Within r2SCAN meta-GGA, RhCu in P-6m2, no. 187 (remark: doubtful) is found to have a spin polarization P close to the Fermi level of -48.33 % and a highest spin moment of any atom of 0.566 μ_B.

A Ga-on-Al substitution in L21 VMn2Al (12.5% Ga-doped) was studied in DFT (PBEsol) (remark: doubtful: the average over energy may be far from the value at the Fermi level itself, and can even change the other way), where its spin polarization P close to the Fermi level equals -75.76 %.